First-principles data

| compound | space group | method | density of states within about 0.2 eV of the Fermi energy [states/eV per atom] |
|---|---|---|---|
| CdPd5As | P4/mmm | SCAN | 0.328 |
| LaSc2Ga2 | I4/mmm | HSEsol | 0.496 |